* marcasite-type FeSe₂: r2SCAN meta-GGA crystallographic density Dx 7.19 g/cm3, atomisation energy per atom 3.54 eV per atom [experimental value: density = 7.21 g/cm³ (ferroselite)]
* Ba₂SbCl (space group No. 166): r2SCAN+rVV10 crystallographic density Dx 4.60 g/cm3, decomposition energy (negative if stable) 76 meV/atom, atomisation energy per atom 4.07 eV per atom
* K2ZnSiO4 (space group I-4): r2SCAN meta-GGA crystallographic density Dx 3.40 g/cm3, decomposition energy (negative if stable) -28 meV/atom, atomisation energy per atom 4.74 eV per atom
* Li2Ge2O5 (space group P4/nmm): r2SCAN meta-GGA crystallographic density Dx 4.27 g/cm3, decomposition energy (negative if stable) 46 meV/atom, atomisation energy per atom 4.77 eV per atom
* HgTl₂Br₄ (space group No. 55): r2SCAN+rVV10 crystallographic density Dx 6.70 g/cm3, decomposition energy (negative if stable) 32 meV/atom, atomisation energy per atom 2.39 eV per atom
* MoZr₆Sb₂ (space group No. 189): DFT (PBEsol) crystallographic density Dx 7.68 g/cm3, total density of states (TDOS) at EF 0.61 per eV per atom
* LuCI (space group No. 12): r2SCAN+rVV10 crystallographic density Dx 7.57 g/cm3, decomposition energy (negative if stable) 3 meV/atom, atomisation energy per atom 5.56 eV per atom, total density of states (TDOS) at EF 0.32 per eV per atom
* SrLaPt2Sb2 (space group P-3m1), no spin: r2SCAN meta-GGA crystallographic density Dx 8.99 g/cm3, atomisation energy per atom 4.92 eV per atom, total density of states (TDOS) at EF 0.232 per eV per atom
* HgRuCsAs (space group No. 64): r2SCAN meta-GGA crystallographic density Dx 7.11 g/cm3, decomposition energy (negative if stable) 21 meV/atom, atomisation energy per atom 2.98 eV per atom, total density of states (TDOS) at EF 0.64 per eV per atom
* Rb₂GeS₃ (space group No. 12): r2SCAN+rVV10 crystallographic density Dx 3.14 g/cm3, decomposition energy (negative if stable) -28 meV/atom, atomisation energy per atom 3.62 eV per atom
* ZnYbSi (space group No. 194): r2SCAN meta-GGA crystallographic density Dx 7.59 g/cm3, decomposition energy (negative if stable) -37 meV/atom, atomisation energy per atom 3.31 eV per atom, total density of states (TDOS) at EF 0.53 per eV per atom
* RaAc2Te3S3 (space group Pmmn): r2SCAN+rVV10 crystallographic density Dx 7.03 g/cm3, decomposition energy (negative if stable) -16 meV/atom, atomisation energy per atom 4.80 eV per atom, total density of states (TDOS) at EF 0.13 per eV per atom
* SnSiO4 (space group P2/c): r2SCAN meta-GGA crystallographic density Dx 6.07 g/cm3, decomposition energy (negative if stable) 142 meV/atom, atomisation energy per atom 5.52 eV per atom
* CaAg2As2 (space group I4/mmm): r2SCAN meta-GGA crystallographic density Dx 6.37 g/cm3, decomposition energy (negative if stable) 90 meV/atom, atomisation energy per atom 3.16 eV per atom, total density of states (TDOS) at EF 0.39 per eV per atom
* BiSrO₃ (space group No. 146): r2SCAN meta-GGA crystallographic density Dx 7.25 g/cm3, decomposition energy (negative if stable) 22 meV/atom, atomisation energy per atom 4.49 eV per atom
* delafossite CoCuO₂: r2SCAN meta-GGA crystallographic density Dx 6.56 g/cm3, decomposition energy (negative if stable) -60 meV/atom, atomisation energy per atom 4.69 eV per atom